DFT results

BaSrNb2O6 in Fm-3m, +1.5% (001) biaxial strain, out-of-plane dimension fixed by DFT (PBE) => calculated bandgap 0.00 eV
GeSi3 in P3m1, (0001)-plane biaxial strain: -1.2% by PBE0 => calculated bandgap 1.63 eV
Sr2BiTaO6 in P21/c, with the lattice vectors of Ca2BiTaO6 by LAK => calculated bandgap 0.00 eV
Eu2AgCuP2 in P-6m2 by DFT (PBEsol) => calculated bandgap 0.00 eV
fluorite CdF2 in Fm-3m, at 3 gigapascals by DFT (PBEsol) => calculated bandgap 2.97 eV [measured: CdF2 (cubic fluorite, Fm-3m) at ambient pressure: band gap 8.0 eV]
Pb3Ti2SnO9 in P4/mmm by PBE0 => calculated bandgap 3.65 eV
Cu2NiSe3 in P-6m2, at 4.5 GPa by HSE06 hybrid DFT => calculated bandgap 0.00 eV
calcite-type AlBO3 by revTPSS => calculated bandgap 6.04 eV
Rb2MnSe2 in Ibam, shear strain of +5.4% between the [010] and [100] directions by PBEsol+U => calculated bandgap 1.56 eV
Cu3In2GaSe6 in P-4m2 by PBE0 => calculated bandgap 1.45 eV
NaLiTaNbO6 in R3 by DFT (PBE) => calculated bandgap 3.21 eV
Bi2O2Se in I4/mmm by DFT-LDA => calculated bandgap 0.40 eV
Rb2CaSnBr6 in P4/mmm by DFT (PBE) => calculated bandgap 1.27 eV
MnGeO3 in R3c, (0001)-plane biaxial strain: -1.2% by RPBE => calculated bandgap 0.00 eV
LiYS2 in R-3m by HSE06@PBE => calculated bandgap 2.88 eV
LuNiP in F-43m by r2SCAN meta-GGA => calculated bandgap 0.63 eV